Computed values

When a P atom occupying a Si lattice site in stannite CdCu2SiTe4 (optimal growth conditions for forming the defect) is calculated with r2SCAN+rVV10 with HSE06 band edges, the formation energy at the VBM for charge state +1 is 1.20 eV, the formation energy at the VBM for charge state 0 is 1.83 eV and the formation energy at the VBM for charge state -1 is 2.85 eV. When a vacant H site in CH10AlFN2O6P2 (space group Cmcm) (Wyckoff position 8f (0, 0.52, 0.63), chemical potentials set by the host's decomposition products) is calculated with r2SCAN+rVV10 with HSE06 band edges, the formation energy at the VBM for charge state +1 is 0.32 eV, the formation energy at the VBM for charge state 0 is 1.57 eV and the formation energy at the VBM for charge state -1 is 5.61 eV. When a F atom occupying a S lattice site in Ba3Sb2S7 (space group C2/c) (Wyckoff position 8f (0.25, 0.1, 0.63), at the chemical potential limit most favorable to the defect) is calculated with r2SCAN+rVV10 with HSE06 band edges (remark: further charges may be stable), the formation energy at the VBM for charge state +1 is 0.01 eV and the formation energy at the VBM for charge state -1 is 2.50 eV. When a Cl atom occupying an O lattice site in wollastonite (CaSiO3) (space group P-1) (2i, frac. coords. 0.24 0.63 0.52, growth conditions minimizing the defect's E_form) is calculated with r2SCAN with HSE06 band edges, the formation energy at the VBM for charge state +1 is -1.70 eV, the formation energy at the VBM for charge state 0 is 3.33 eV, the formation energy at the VBM for charge state -1 is 8.12 eV, the formation energy at the VBM for charge state -2 is 15.14 eV and the formation energy at the VBM for charge state -3 is 21.85 eV. We ran r2SCAN with HSE06 band edges on O vacancy in CaGaO(BO3) (space group Ccc2) (site 8d at 0.15 0.37 0.73, in the growth that favours it most) (remark: further charges may be stable) and found that its formation energy at the VBM for charge state +2 is -4.72 eV, its formation energy at the VBM for charge state +1 is -0.62 eV and its formation energy at the VBM for charge state 0 is 1.77 eV. When a H interstitial in ZnCdTe2 (space group R3m) (optimal growth conditions for forming the defect) is calculated with r2SCAN+rVV10 with HSE06 band edges, the formation energy at the VBM for charge state +1 is 1.23 eV and the formation energy at the VBM for charge state -1 is 2.96 eV. We ran r2SCAN with HSE06 band edges on a H interstitial in Al2ZnS4 (space group Fd-3m) (optimal growth conditions for forming the defect) and found that its formation energy at the VBM for charge state +1 is 0.18 eV and its formation energy at the VBM for charge state -1 is 4.81 eV. We ran r2SCAN with HSE06 band edges on a vacant S site in rhombohedral β-CuSCN (μi fixed by the host's decomposition phases) and found that its formation energy at the VBM for charge state 0 is 0.75 eV. We ran r2SCAN with HSE06 band edges on a Tb atom occupying a Zn lattice site in Be3ZnTe4 (space group P-43m) (optimal growth conditions for forming the defect) and found that its formation energy at the VBM for charge state +1 is 1.44 eV, its formation energy at the VBM for charge state 0 is 3.22 eV, its formation energy at the VBM for charge state -1 is 5.70 eV and its formation energy at the VBM for charge state -2 is 8.53 eV. When Pm on Sr's site in SrAl2O4 (space group P63) (site 2b at 1/3 2/3 0.48, in the growth that favours it most) is calculated with r2SCAN with HSE06 band edges (remark: further charges may be stable), the formation energy at the VBM for charge state +1 is -3.82 eV, the formation energy at the VBM for charge state 0 is 1.45 eV and the formation energy at the VBM for charge state -1 is 8.16 eV. We ran r2SCAN with HSE06 band edges on a H interstitial in double perovskite TiZnLa2O6 (optimal growth conditions for forming the defect) and found that its formation energy at the VBM for charge state +1 is -1.33 eV and its formation energy at the VBM for charge state -1 is 6.18 eV. We ran r2SCAN with HSE06 band edges on a Li atom occupying a Zn lattice site in ZnO (space group F-43m) (optimal growth conditions for forming the defect) (remark: further charges may be stable) and found that its formation energy at the VBM for charge state +1 is 2.27 eV, its formation energy at the VBM for charge state 0 is 1.94 eV and its formation energy at the VBM for charge state -1 is 2.06 eV.